crystal  system  functional  remark  ΔBE (Hf 4f, same atom, with defect minus without) [eV]
orthorhombic Hf0.5Zr0.5O2(100) on amorphous SiO2  Hf atom (bonded to 6 O at 2.10 to 2.20 Å; 2.1 Å from the defect's centre; 3.6 Å into the orthorhombic Hf0.5Zr0.5O2 from the interface) at an O vacancy (charge 0; 4.5 Å into the orthorhombic Hf0.5Zr0.5O2 from the interface) in a stack  HSE06 ΔSCF  atoms' shifts narrowly missed their lab check; one small model of the interface; the alloy is an ordered stand-in; the frozen core made Hf's shifts 21% too large in test molecules  -0.47